- HfZrO4 (space group P2/c): GGA-PBEsol (remark: without LO-TO splitting) highest zone-center phonon 786 cm-1
- CdPb5S2Se4 (space group P1), on the lattice of CdHg5S2Se4: r2SCAN meta-GGA (remark: without LO-TO splitting) highest zone-center phonon 250 cm-1
- AgAlTe2 (space group P-4m2): rVV10 (remark: without LO-TO splitting) highest zone-center phonon 324 cm-1
- BaIrRhO6 (space group P312), -1% uniaxial strain along [0001]: r2SCAN meta-GGA (remark: without LO-TO splitting) highest zone-center phonon 698 cm-1
- CaTlO6Cl (space group P312): r2SCAN+D3(BJ)-ATM (remark: without LO-TO splitting) highest zone-center phonon 671 cm-1
- PdSn (space group P6_3/mmc): PET-MAD-S 1.6 (machine-learned potential) (remark: without LO-TO splitting) highest zone-center phonon 209 cm-1
- SrPdH4 (space group Immm): GGA-PBEsol (remark: without LO-TO splitting) highest zone-center phonon 1922 cm-1
- RbLiZnF6 (space group P312): r2SCAN meta-GGA (remark: without LO-TO splitting) highest zone-center phonon 489 cm-1
- Cs2AgAuTiS4 (space group C222), at 1 GPa: GGA-PBEsol (remark: without LO-TO splitting) highest zone-center phonon 407 cm-1
- CaMg2Cd3 (space group P4/mmm): optPBE-vdW (remark: without LO-TO splitting) highest zone-center phonon 182 cm-1
- Zn2SnSiO6 (space group R3): rigid-ion Morse (force field) (remark: without LO-TO splitting) highest zone-center phonon 860 cm-1
- LaIrGe3 (space group I4mm): HSE06 hybrid DFT (remark: without LO-TO splitting) highest zone-center phonon 259 cm-1
- Ba2Y2O5 (space group C2/m): GGA-PBEsol (remark: without LO-TO splitting) highest zone-center phonon 504 cm-1
- RbGaIn2Cl6 (space group R3), on the lattice of RbScIn2Cl6: GGA-PBEsol (remark: without LO-TO splitting) highest zone-center phonon 268 cm-1
- In3AlPAs3 (space group R3m), -1.5% uniaxial strain along [1-100]: HSE06 hybrid DFT (remark: without LO-TO splitting) highest zone-center phonon 368 cm-1
- Ga3Al2P2Sb3 (space group R3m), +1% biaxial strain in the (0001) plane: r2SCAN meta-GGA (remark: without LO-TO splitting) highest zone-center phonon 382 cm-1